{"formula": "methylated a-SiO2 (SiOCH model) with 2.8 Si-CH3 and 1.4 OH per nm²", "case": "(tert-butylimido)tris(dimethylamido)tantalum adsorbed, 1.45 nm² supercell, gas pressure 10 Pa", "xc": "transition-state theory on optB88-vdW//r2SCAN+rVV10", "remark": "not checked against measurements; one patch of a glass that a learned potential made; the slab may have a lower form", "base-10 logarithm of the equilibrium fractional coverage of the intact adsorbate at 250 °C, without reactions": -7.1}